According to BEEF-vdW, Sc6IrRuPt4 (C2/m) (remark: doubtful: it includes the strain energy of another functional's geometry) has a mixing energy relative to Sc3RuPt2 and Sc3IrPt2 in the P-3m1 structure of -0.386 meV per atom.